| formula | symmetry | system | functional | result |
|---|---|---|---|---|
| TaPtAl2 | No. 26 | +1% [001] uniaxial strain | DFT-PBEsol | electronic DOS in a window of about ±0.2 eV centered on the Fermi energy 0.500 states/eV per atom; strain-induced change in total energy 0.644 meV per atom; uniaxial tensile stress (negative in compression) 1.348 GPa |
| TlGaSeTe | No. 156 | - | PET-OMAD-S+D3(BJ) (machine-learned potential) | B0 33 GPa |
| Mg2Cd2Se3Te | No. 156 | - | SevenNet-0 (machine-learned potential) | formation energy per atom -0.86 eV per atom |
| MgCdZn2O4 | No. 160 | - | MACE-MPA-0+D3(BJ) (machine-learned potential) | cell volume per atom 13.1 Å^3/atom |